compound  symmetry  method  resistivity–mean free path product along the worst axis [×10⁻¹⁶ Ω m²]
Na2LaCeSn2  P-6m2  r2SCAN  186
La5Ge6  Cmmm  r2SCAN  82.5
Sr2YAg  P4mm  r2SCAN  678
Ba2AgSi  R3m  r2SCAN+rVV10  952
Sr5Zn3  P4/mmm  r2SCAN  49.9
La6PN4  Cmcm  r2SCAN  232
La4Ag2C  C2/m  r2SCAN  41.0
Ba2RhIrSi2  P-4m2  r2SCAN+rVV10  71.7